{"formula": "La2Pt4AsP3", "sg": "P-4m2", "xc": "r2SCAN", "nearest neighbours (Pt–P) [Å]": 2.40, "nearest neighbours (Pt–As) [Å]": 2.48, "nearest neighbours (La–Pt) [Å]": 3.24}
{"formula": "Cs₂TiO(P₂O₇)", "sg": "P2₁2₁2₁", "xc": "r2SCAN", "nearest neighbours (P–O) [Å]": 1.49, "nearest neighbours (Ti–O) [Å]": 1.65, "nearest neighbours (Cs–O) [Å]": 3.00}